Calculated properties

We ran SCAN+rVV10 on a neutral Te vacancy (site 4 of 6) in Sc2BiSbTe6 (Cm) (30-atom cell, from the pure elements) (remark: doubtful: it includes the strain energy of another functional's geometry) and found that its energy of formation is 2.57 eV.
When the neutral point defect v_Ni (13-fold site) in In₂Ni₆C (#123) (relative to the pure elements, supercell of 36 atoms) is calculated with DFT (PBEsol), the energy of formation is 1.22 eV.
We ran mBEEF on the neutral point defect Te_Pd (site 1 of 2) in AuPd₃Te₈ (#12) (relative to the pure elements, supercell of 36 atoms) (remark: doubtful: it includes the strain energy of another functional's geometry) and found that its energy of formation is 1.47 eV.
When a neutral Cu vacancy in Rh3Cu (C2/m) (32-atom cell, Cu-rich) is calculated with r2SCAN+D3(BJ)-ATM, the energy of formation is 1.59 eV.
We ran HSE06 hybrid DFT on the neutral point defect v_Pd (site 4 of 4) in BiPd₉Nb₂ (#123) (relative to the pure elements, supercell of 24 atoms) (remark: doubtful: it includes the strain energy of another functional's geometry) and found that its energy of formation is 1.74 eV.
When a neutral B-on-Ir antisite in HfIr3B4 (P63/m) (32-atom cell, from the pure elements) is calculated with r2SCAN meta-GGA, the energy of formation is 2.76 eV.
We ran HSE06 hybrid DFT on the neutral point defect v_O in BiCu₇O₁₂ (#204) (relative to the pure elements, supercell of 40 atoms) (remark: doubtful: it includes the strain energy of another functional's geometry) and found that its energy of formation is -0.29 eV.
When a neutral Sb vacancy (site 2 of 2) in BiSb2GaTe6 (Cm) (30-atom cell, from the pure elements) is calculated with rVV10, the energy of formation is 1.49 eV.
When the neutral point defect v_Hg (site 1 of 3) in ZnHg₃CdTe₅ (#8) (relative to the pure elements, supercell of 30 atoms) is calculated with SevenNet-0 (machine-learned potential), the energy of formation is 0.92 eV.
We ran r2SCAN meta-GGA on the neutral point defect v_Mo in AlCuRu₄Mo₂ (#166) (relative to the pure elements, supercell of 32 atoms) and found that its energy of formation is 3.29 eV.
When a neutral Cl vacancy (site 2 of 2) in Mn2Cl2BrI (Cm) (24-atom cell, from the pure elements) is calculated with PET-OMat-S (machine-learned potential) (remark: doubtful: it includes the strain energy of another functional's geometry), the energy of formation is 3.20 eV.
We ran DFT (PBEsol) on a neutral Mg vacancy (site 2 of 3) in Mg3CdZn2S6 (R3m) (48-atom cell, from the pure elements) and found that its energy of formation is 5.80 eV.
We ran SevenNet-0 (machine-learned potential) on the neutral point defect v_S (site 2 of 3) in Ga₇InSe₅S₃ (#156) (relative to the pure elements, supercell of 48 atoms) (remark: doubtful: it includes the strain energy of another functional's geometry) and found that its energy of formation is 1.26 eV.
We ran HSE06 hybrid DFT on the neutral point defect v_Ge (site 6 of 8) in ordered Sn₀.₂Ge₀.₈ (#8) (supercell size: 30 atoms, chemical potential limit: Ge-rich) (remark: doubtful: it includes the strain energy of another functional's geometry) and found that its energy of formation is 2.42 eV.
We ran DFT (PBEsol) on the neutral point defect v_Sr in Pd₄Sr₂As₃Sb (#115) (relative to the pure elements, supercell of 30 atoms) and found that its energy of formation is 3.80 eV.
When the neutral point defect v_Ti in CoTiSi (#129) (relative to the pure elements, supercell of 24 atoms) is calculated with HSE06 hybrid DFT (remark: doubtful: it includes the strain energy of another functional's geometry), the energy of formation is 3.96 eV.
When the neutral point defect Siᵢ in Al₃Co₃Si (#166) (relative to the pure elements, supercell of 28 atoms) is calculated with DFT (PBEsol), the energy of formation is -0.67 eV.
When a neutral Ga vacancy (site 4 of 4) in Ga9NAs8 (P31m) (36-atom cell, from the pure elements) is calculated with PET-OMat-S (machine-learned potential), the energy of formation is 2.66 eV.
We ran PET-OMat-S (machine-learned potential) on the neutral point defect v_As in CsCl-type UAs (supercell size: 32 atoms, chemical potential limit: As-rich) and found that its energy of formation is 2.68 eV.
When the neutral point defect Zn_Hf in HfZnMgO₄ (#74) (relative to the pure elements, supercell of 28 atoms) is calculated with r2SCAN meta-GGA (remark: doubtful), the energy of formation is 9.87 eV.
We ran DFT (PBEsol) on the neutral point defect v_Al in AlCu₂Pt₂ (#166) (relative to the pure elements, supercell of 35 atoms) and found that its energy of formation is 1.12 eV.
We ran DFT (PBEsol) on a neutral N vacancy (site 2 of 2) in In3NP2 (P3m1) (36-atom cell, from the pure elements) and found that its energy of formation is 0.57 eV.
When the neutral point defect Hf_Zn (site 3 of 4) in Zn₈NbZr₂Hf (#8) (relative to the pure elements, supercell of 36 atoms) is calculated with DFT-LDA (remark: doubtful: it includes the strain energy of another functional's geometry), the energy of formation is 0.34 eV.
We ran PET-MAD-S 1.6 (machine-learned potential) on the neutral point defect v_Ti in W₄NbTiN₆ (#25) (relative to the pure elements, supercell of 48 atoms) and found that its energy of formation is 1.66 eV.